DFT results

| compound | symmetry | system | method | remark | quadrupole coupling constant CQ(²⁷Al) [MHz] | spin density integrated over the atom's Voronoi cell [electrons] |
|---|---|---|---|---|---|---|
| wurtzite aluminum nitride | P6₃mc | native nitrogen interstitial adjacent to a silicon-on-aluminum substitution (Nᵢ–Si_Al), charge +1, spin 1/2, about Cs symmetry, nucleus: Al with 4 N at 1.87 to 1.88 Å, 3.7 Å from the atom with the most spin, mean of 2 alike | DD-PBE0 on HSE06 geometries | - | 2.55 | 0.001 |
| α-Al2O3 | R-3c | Ge on Al's site next to La on Al's site, charge 0, spin 1/2, about C1 symmetry, nucleus: Al with 6 O at 1.80 to 2.01 Å, 3.03 Å from the atom with the most spin | DD-PBE0 on HSE06 geometries | this charge is never the stable one | 5.81 | -0.001 |